First-principles data

* trigonal dilithium hexafluorozirconate: r2SCAN meta-GGA electronic dielectric constant 2.28
* β-selenious anhydride: r2SCAN meta-GGA electronic dielectric constant 3.98
* KNaTa2O6 in R3m: r2SCAN meta-GGA electronic dielectric constant 4.73, min. optical phonon freq. -15 1/cm, highest Γ-point phonon frequency including LO–TO splitting 957 1/cm
* LiBH4 (lithium tetrahydridoborate) in P213: r2SCAN meta-GGA electronic dielectric constant 2.55, lowest zone-center optical phonon frequency 54 1/cm, highest Γ-point phonon frequency including LO–TO splitting 2488 1/cm, average frequency ω_avg of the polar lattice vibrations 158 1/cm
* InBF4 (indium(I) tetrafluoroborate) in F-43m: HSE06 hybrid DFT electronic dielectric constant 2.17, lowest zone-center optical phonon frequency -60 1/cm, highest Γ-point phonon frequency including LO–TO splitting 1137 1/cm
* Na2ZnGeS4 in C2/c: r2SCAN meta-GGA electronic dielectric constant 4.44, lowest zone-center optical phonon frequency 28 1/cm, highest Γ-point phonon frequency including LO–TO splitting 445 1/cm, average frequency ω_avg of the polar lattice vibrations 37 1/cm
* Lu2(CN2)3 (lutetium carbodiimide) in R-3c: r2SCAN meta-GGA electronic dielectric constant 3.61, lowest zone-center optical phonon frequency 51 1/cm, highest Γ-point phonon frequency including LO–TO splitting 2274 1/cm, wavenumber of the lowest infrared-active vibration 118 1/cm, zero-frequency birefringence 1.16
* zinc beryllium chloride ZnBe2Cl6 in Ccce: r2SCAN meta-GGA electronic dielectric constant 2.95
* sodium cadmium arsenide Na4CdAs2 in R-3m: r2SCAN meta-GGA electronic dielectric constant 5.85
* In3P3S4Sn4 in P1: r2SCAN meta-GGA electronic dielectric constant 11.40, lowest zone-center optical phonon frequency 23 1/cm, highest Γ-point phonon frequency including LO–TO splitting 339 1/cm
* Rb2PdI6 (rubidium hexaiodopalladate(IV)) in I4/mmm: r2SCAN meta-GGA electronic dielectric constant 10.24
* Cs2LiYF6 in Fm-3m: HSE06 hybrid DFT electronic dielectric constant 2.24, lowest zone-center optical phonon frequency 33 1/cm, highest Γ-point phonon frequency including LO–TO splitting 446 1/cm